Simulation summary

ZnSc2S4 in Fd-3m, interstitial S, in the growth that favours it most; r²SCAN with HSE06 band edges; formation energy with Fermi level at valence band top (charge +2): 1.19 eV; formation energy with Fermi level at valence band top (charge +1): 1.43 eV; formation energy with Fermi level at valence band top (charge 0): 1.87 eV